Calculated properties

At the mBJ level, monoclinic Pb3Mg2S5 (C2/m) shows a reciprocal of the direction-averaged inverse hole effective mass of 0.321 mₑ.
According to rev-vdW-DF2, orthorhombic lanthanum tantalate (Pbca) (-2.4% biaxial strain in the (001) plane) has a calculated band gap E_g of 2.77 eV.